{"formula": "amorphous In-Ga-Zn oxide (In:Ga:Zn = 2:1:2)", "case": "Ga atom (neighbours O at 1.84, 1.86, 1.87 and 1.89 Å; nearest metal In at 2.96 Å), defect-free, quenched sample 5", "xc": "LAK ΔSCF on r2SCAN geometries", "remark": "not checked against measurements; a learned potential made the glass", "EB(Ga 2p) − ⟨EB(Ga 2p, defect-free film)⟩ [eV]": -0.04}
{"formula": "amorphous In-Zn oxide (In:Zn = 1:3)", "case": "O atom (bonded to 1 In and 3 Zn; 3.19 Å from the defect) at an O vacancy holding one H (charge +1; as H on metal; the missing O was bonded to 4 Zn; nearest metals Zn at 1.9 Å, Zn at 2.0 Å, Zn at 2.0 Å, Zn at 3.0 Å and Zn at 3.5 Å)", "xc": "HSE06 on r2SCAN geometries", "remark": "such values missed their lab check; a learned potential made the glass", "¹⁷O QCC (C_Q) [MHz]": 2.33}
{"formula": "rutile TiO₂", "sg": "P4₂/mnm", "case": "Tc substitutional on Ti (TcTi), charge 0, spin 3/2, about D2h symmetry, nucleus: Ti with 6 O at 1.92 to 1.99 Å, 3.57 Å from the atom with the most spin, mean of 4 alike", "xc": "r2SCAN on HSE06 geometries", "remark": "hardly checked against measurements for such a metal; in a test radical the isotropic part was over 25% off the all-electron value", "⁴⁷Ti isotropic hyperfine coupling constant [MHz]": -1.16, "dipolar hyperfine constant T for ⁴⁷Ti (A∥ = a_iso + 2T) [MHz]": -0.21}
{"formula": "4H-SiC", "sg": "P6₃mc", "case": "B–Si defect pair (BC–SiC), 4H polytype, charge +1, on the C site with 4 Si at 1.89 Å, atom: C with 4 Si at 1.89 to 1.91 Å, 3.3 Å from the defect", "xc": "HSE06 ΔSCF on r2SCAN geometries", "remark": "such values missed their lab check", "ΔEB(C 1s) relative to the same site in the perfect lattice [eV]": 0.52, "C 1s XPS chemical shift vs. the mean of all carbon sites in the defect-free crystal [eV]": 0.55}
{"formula": "AlN", "case": "Pd substitutional on Al (PdAl), 0 charge state, S = 3/2, near-C3v symmetry", "xc": "DFT-HSE06", "combined contribution of all aluminum atoms to the net spin magnetisation [electrons]": 0.11, "combined contribution of all nitrogen atoms to the net spin magnetisation [electrons]": 1.47, "combined contribution of all palladium atoms to the net spin magnetisation [electrons]": 1.43}
{"formula": "Ga₂O₃ in the amorphous state", "case": "Ga atom (bonded to 4 O at 1.80 to 1.85 Å), pristine, quenched model 5", "xc": "HSE06 on r2SCAN geometries", "remark": "such values missed their lab check; a learned potential made the glass; the sign means little, as η is near 1", "gallium-71 quadrupolar coupling C_Q [MHz]": -13.9}
{"formula": "diamond (Fd-3m) with Ga on 0.781% of the C sites (1.4×10²¹ cm⁻³)", "case": "periodic array of neutral dopants, at the undoped r2SCAN lattice, no spin-orbit coupling", "xc": "DFT-r2SCAN", "remark": "not checked against measurements; its carriers are neither clearly free nor bound", "conduction-band shift ΔEc relative to the undoped crystal, aligned at the host cores [eV]": 0.045, "spectral weight retained by the conduction band edge [%]": 97, "Ga contribution to the conduction band minimum [%]": 1.3, "spin splitting at the bottom of the conduction band (E_minority − E_majority) [eV]": 0.007}
{"formula": "TiSi", "sg": "Pnma", "case": "Bi substitutional on Ti (BiTi), rich limits from the elemental reference phases or the onset of spontaneous vacancy formation, neglecting secondary compound phases", "xc": "RPBE on r2SCAN geometries", "remark": "not checked against measurements", "Bi impurity formation energy in the Ti-rich limit, referenced to bulk Bi [eV]": 5.47, "Bi impurity formation energy in the Si-rich limit, referenced to bulk Bi [eV]": 3.99}
{"formula": "BP", "sg": "F-43m", "case": "cleavage on the (111) plane, cut between atomic planes 1.96 Å apart, with B outermost on one side and P on the other, reconstructed in a cell of 3.21 × 5.55 Å", "xc": "PBEsol on rescaled r2SCAN geometries", "remark": "not checked against measurements; may depend on the slab's thickness", "relaxed work of separation W_sep for the lowest-energy structure found with r2SCAN (both surfaces combined) [J/m²]": 4.63}
{"formula": "β-Si₃N₄", "case": "Mg–P defect pair (MgSi–PSi), charge 0, spin 1/2, about C1 symmetry, nucleus: N with 3 Si at 1.74 to 1.77 Å, 2.81 Å from the atom with the most spin", "xc": "DFT-HSE06", "¹⁴N Fermi contact hyperfine constant [MHz]": 7.33, "axial part b of the ¹⁴N hyperfine interaction (A∥ = a_iso + 2b) [MHz]": 5.93, "¹⁴N quadrupole coupling constant e²qQ/h [MHz]": -1.34, "asymmetry parameter η": 0.10, "site spin magnetisation (Voronoi-cell integration) [electrons]": 0.103, "s-projected spin magnetization within the atom's PAW sphere [electrons]": 0.004}
{"formula": "Zr diffusion along the coincidence interface of Mo(001) with TiN(001)", "case": "matched at 8:9 surface cells, rotated by 45°, TiN strained by -0.7% and -0.7%", "xc": "RPBE", "remark": "the same calculation in r2SCAN missed its lab check; an idealized interface", "Ea along [010], with any defect formation energy included [eV]": 3.08, "Ea along [1̄00], with any defect formation energy included [eV]": 3.08, "minimum activation energy over directions, referenced to bulk diffusion [eV]": -0.82, "activation enthalpy of s·δ·Dgb relative to volume diffusion, lowest-energy direction [eV]": -2.23}
{"formula": "fluorinated bixbyite In2O3(111), with 3.4 bridging F per nm²", "case": "surface In atom (bonded to 5 O, and to O of the adsorbate; 1.5 Å below the adsorbate-free surface's top heavy atom) beside reacted acetylacetone (enol) (split into C5H7O2 (on In) and H (on O)), coverage 0.56 per nm²", "xc": "PBEsol ΔSCF on r2SCAN+rVV10 geometries", "remark": "its lab check passed, but had no case like this; its calibration, in a metal, may not carry over; other products may be lower", "binding energy Eb of the indium 3d5/2 level with respect to the vacuum level of the surface without adsorbates (calibrated to one measured line) [eV]": 450.28}